First-principles data

At the GGA-PBEsol level, ZnSiO₃ ilmenite (uniaxial strain ∥ [1-100]: -1.5%) shows a frequency of the lowest Γ-point optical mode (negative values denote imaginary frequencies) of 142.0 1/cm.
At the SG4 level, Al1 I4 Li1 (I-4) (remark: doubtful: it relaxed to a cell whose proportions differ from the given one's by over 8%) shows a frequency of the lowest Γ-point optical mode (negative values denote imaginary frequencies) of 23.53 1/cm.
According to HSE, Co5 Nb1 (P-62m) (remark: doubtful: the cell isn't fully relaxed) has a frequency of the lowest Γ-point optical mode (negative values denote imaginary frequencies) of -498.0 1/cm.
At the SevenNet-l3i5 (machine-learned potential) level, MgAgSe2O6 (C2/m) (+2.4% uniaxial strain along [100], other dimensions held) shows a frequency of the lowest Γ-point optical mode (negative values denote imaginary frequencies) of 74.53 1/cm.
At the DFT-LDA level, Hg1 Pb3 Se3 Te1 (R3m) shows a frequency of the lowest Γ-point optical mode (negative values denote imaginary frequencies) of 30.48 1/cm.
According to r²SCAN, Cd3 Hg2 Se1 Te4 (R3m) (under biaxial strain of -2.4% in the (10-10) plane) has a frequency of the lowest Γ-point optical mode (negative values denote imaginary frequencies) of 14.51 1/cm.
At the MACE-MPA-0 (machine-learned potential) level, Ni2 Pb1 Ti1 (Fm-3m) shows a frequency of the lowest Γ-point optical mode (negative values denote imaginary frequencies) of 91.74 1/cm.
According to GGA-PBEsol, Hf1 Pt1 Si1 (F-43m) (external pressure of 7.5 GPa) has a frequency of the lowest Γ-point optical mode (negative values denote imaginary frequencies) of 198.6 1/cm, a direction-averaged lattice contribution to the thermal conductivity at 300 K of 37.65 W m⁻¹ K⁻¹ and a direction-averaged lattice contribution to the thermal conductivity at 300 K with every element isotopically pure of 38.92 W m⁻¹ K⁻¹.
At the r²SCAN level, Co1 La1 P1 (I4₁md) shows a frequency of the lowest Γ-point optical mode (negative values denote imaginary frequencies) of 80.94 1/cm.
At the GGA-PBEsol level, GeS2 (I-42d) (+2.4% uniaxial strain along [110], other dimensions held) shows a frequency of the lowest Γ-point optical mode (negative values denote imaginary frequencies) of 85.47 1/cm.
At the r²SCAN level, Bi1 Ir1 Ti6 (Pm-3) (under biaxial strain of +1.5% in the (001) plane) shows a frequency of the lowest Γ-point optical mode (negative values denote imaginary frequencies) of 90.70 1/cm.
At the GGA-PBEsol level, B2 AuMg (Pm-3m) (+1.5% biaxial strain in the (001) plane) shows a frequency of the lowest Γ-point optical mode (negative values denote imaginary frequencies) of 199.2 1/cm.
According to PET-OMat-S (machine-learned potential), Al2 Ca1 S4 (I422) has a frequency of the lowest Γ-point optical mode (negative values denote imaginary frequencies) of 61.32 1/cm.
According to PET-OMAD-S (machine-learned potential), Ag1 As1 Ca1 (I4/mmm) (using the CaLiAs cell parameters) has a frequency of the lowest Γ-point optical mode (negative values denote imaginary frequencies) of 77.06 1/cm.
At the DFT-LDA level, alpha-As₂Te₃ (C2/m) shows a frequency of the lowest Γ-point optical mode (negative values denote imaginary frequencies) of 47.05 1/cm.
At the r²SCAN level, Mg2 Pd1 Y3 (P4/mmm) shows a frequency of the lowest Γ-point optical mode (negative values denote imaginary frequencies) of 66.65 1/cm.
At the GGA-PBEsol level, As2 Au1 In3 Te2 (P-4m2) (+2.25% shear deformation between [110] and [001]) shows a frequency of the lowest Γ-point optical mode (negative values denote imaginary frequencies) of 19.35 1/cm.
According to PET-MAD-S 1.6 (machine-learned potential), F6 Hf1 Zn1 (Fm-3m) has a frequency of the lowest Γ-point optical mode (negative values denote imaginary frequencies) of -35.14 1/cm.
At the SevenNet-l3i5 (machine-learned potential) level, ilmenite NiTiO₃ (R-3) (remark: not the ground state) shows a frequency of the lowest Γ-point optical mode (negative values denote imaginary frequencies) of 167.7 1/cm.
According to GGA-PBEsol, ScRuCo2C (P4/mmm) (+2% biaxial strain in the (001) plane, other dimensions held) has a frequency of the lowest Γ-point optical mode (negative values denote imaginary frequencies) of 157.0 1/cm.
According to GGA-PBEsol, Co1 H6 La1 (R-3m) has a frequency of the lowest Γ-point optical mode (negative values denote imaginary frequencies) of 103.7 1/cm, a one-third of the trace of the high-frequency dielectric tensor of 8.514, an orientationally averaged refractive index in the long-wavelength limit of 2.918 and a birefringence n_∥ − n_⊥ relative to the optic axis of 0.058.
According to HISS, inverse perovskite Sc₃InN (uniaxial strain ∥ [110]: -2.4%) has a frequency of the lowest Γ-point optical mode (negative values denote imaginary frequencies) of 158.4 1/cm.
According to GGA-PBEsol, C3 N3 Ta2 Ti4 (P3m1) has a frequency of the lowest Γ-point optical mode (negative values denote imaginary frequencies) of 75.16 1/cm, an e-ph resistivity at 300 K (I ∥ ab) of 42.81 uOhm cm, a ρ_ph(300 K) along c of 35.33 uOhm cm, a λ_ep of 0.500 and an electronic mean free path ℓ at 300 K of 4.904 nm.
According to SevenNet-0 (machine-learned potential), Ag1 Ge2 Na1 Pt1 (I-4m2) has a frequency of the lowest Γ-point optical mode (negative values denote imaginary frequencies) of -41.43 1/cm.